DFT results

r2SCAN with spin–orbit coupling run on C12H10N2PtS2 in C2/c, no. 15 finished: r2SCAN gap with the coupling = 1.04 eV
r2SCAN with spin–orbit coupling run on strontium bismuth tin sulfide SrBi2SnS6 in R3, no. 146 finished: r2SCAN gap with the coupling = 1.05 eV
r2SCAN with spin–orbit coupling run on C20H14Br2 in P21/c, no. 14 finished: r2SCAN gap with the coupling = 2.56 eV
r2SCAN with spin–orbit coupling run on cerium zirconium nitride CeZr2N4 in R-3m, no. 166 finished: r2SCAN gap with the coupling = 1.15 eV
r2SCAN with spin–orbit coupling run on YScSe3 in Pnma finished: r2SCAN gap with the coupling = 1.58 eV
r2SCAN with spin–orbit coupling run on Li2CaOsO6 in P21/c finished: r2SCAN gap with the coupling = 1.11 eV
r2SCAN with spin–orbit coupling run on NaTlIn2Br4 in P2/m finished: r2SCAN gap with the coupling = 1.38 eV
r2SCAN with spin–orbit coupling run on Bi2PoO4Se in P4/mmm, no. 123 finished: r2SCAN gap with the coupling = 0.62 eV